Al3 As2 In1 Sb2(11-20) surface [P3m1], 6.4 Å thick film
functional: optB88-vdW
conduction band minimum below the vacuum level: 4.56 eV

Cd2 O1 Rb2 Se2(010) surface [C2/m], 10.6 Å thick film
functional: r²SCAN
conduction band minimum below the vacuum level: 2.81 eV

MgCdZnSe3 [P63mc], (10-10) surface, 7.2 Å film
functional: HSE06
conduction band minimum below the vacuum level: 3.66 eV

Be3 O4 Zn1(100) surface [I-42m], 10.0 Å thick film
functional: r²SCAN+D3(BJ)-ATM
conduction band minimum below the vacuum level: 6.15 eV

AgCuF3 [Pnma], (001) surface, 5.5 Å film
functional: r²SCAN
remark: doubtful
conduction band minimum below the vacuum level: 5.88 eV

Br1 F2 Rb1(11-20) surface [R-3m], 9.1 Å thick film
functional: LDA
conduction band minimum below the vacuum level: 3.34 eV

As1 Ba1 Ca1 F1, (101)-oriented film, about 8 Å thick, orientation given in the ordered crystal's axes, with lead in place of the outermost calcium
functional: PBEsol+D3
conduction band minimum below the vacuum level: 2.55 eV

AgBi2S3Cl [P21/m], (010) surface, 7.9 Å film
functional: LDA
conduction band minimum below the vacuum level: 4.43 eV

Na2 O3 Ti1, (001)-oriented film, about 8 Å thick, with potassium in place of the outermost sodium
functional: GGA-PBEsol
conduction band minimum below the vacuum level: 0.87 eV

As2 Na5 Rb1(010) surface [Immm], 13.4 Å thick film
functional: r²SCAN+D3(BJ)
conduction band minimum below the vacuum level: 2.25 eV

As1 Mn1 O8 Y2(100) surface [I-4m2], 10.6 Å thick film
functional: LDA
conduction band minimum below the vacuum level: 5.41 eV

Ca2 Cd1 O3(10-10) surface [P-3m1], 11.7 Å thick film
functional: GGA-PBEsol
conduction band minimum below the vacuum level: 2.54 eV

CsZnAs [C2/m], (010) surface, 10.4 Å film
functional: HSE12s
conduction band minimum below the vacuum level: 2.11 eV

Hf1 O3 Pb1(010) surface [P2_1/m], 6.9 Å thick film
functional: LAK
conduction band minimum below the vacuum level: 2.28 eV

PbSn4S5 [I4], (100) surface, 13.7 Å film
functional: LDA
conduction band minimum below the vacuum level: 3.80 eV

ZnMoO4 [P2/c], (001) surface, 7.3 Å film
functional: TASK
conduction band minimum below the vacuum level: 4.66 eV

Mo1 Pt2 Se8 V1 [P2], 2D form, thickness 1 layer
functional: HSE06
remark: doubtful: this k-mesh is coarse for a metal
conduction band minimum below the vacuum level: 5.21 eV

RbMgRhCl6 [P312], (11-20) surface, 9.4 Å film
functional: GGA-PBEsol
conduction band minimum below the vacuum level: 5.63 eV

Mo1 N3 Y1(010) surface [P2_1/m], 5.4 Å thick film
functional: HISS
conduction band minimum below the vacuum level: 2.47 eV

Pb2Sn4S3Se3 [P-3m1], (10-10) surface, 7.2 Å film
functional: LDA
conduction band minimum below the vacuum level: 4.59 eV

AlIn2Se3 [P1], sheet, 2 layers
functional: HSE06+D3
conduction band minimum below the vacuum level: 3.85 eV

Al2O3 [C2/c], (110) surface, 9.3 Å film
functional: sX-LDA
conduction band minimum below the vacuum level: 4.00 eV
measured: Al2O3 (phase not stated): electron affinity = 1 eV

W2Mo3S5Se5 [Cm], sheet, 1 layer
functional: r²SCAN+rVV10
remark: doubtful
conduction band minimum below the vacuum level: 4.13 eV

Au1 P1 Sr1(11-20) surface [P-6m2], 4.3 Å thick film
functional: HSE06
conduction band minimum below the vacuum level: 2.54 eV

ScTlGeBr6 [P312], (11-20) surface, 3.5 Å film
functional: HISS+SOC
conduction band minimum below the vacuum level: 3.68 eV

Ba1 O3 Pd1(100) surface [C2/m], 4.9 Å thick film
functional: HISS
conduction band minimum below the vacuum level: 1.58 eV

H3OBr, sheet
functional: MS-B86bl
remark: doubtful
conduction band minimum below the vacuum level: 2.45 eV

Br4 Cs2 Mg1(100) surface [I4/mmm], 8.0 Å thick film
functional: GGA-PBEsol
conduction band minimum below the vacuum level: 2.08 eV

La2 S1 Te2(010) surface [Cmc2_1], 8.8 Å thick film
functional: HSE06
conduction band minimum below the vacuum level: 2.36 eV

Cd1 Hg1 Te5 Zn3(010) surface [Cm], 4.4 Å thick film
functional: PBEsol+D3(BJ)
conduction band minimum below the vacuum level: 3.15 eV

LiYF4 [I41/a], (001) surface, 13.3 Å film
functional: HISS
conduction band minimum below the vacuum level: 1.18 eV

Ca2 Cr1 N3(100) surface [P-1], 4.7 Å thick film
functional: HISS
conduction band minimum below the vacuum level: 1.32 eV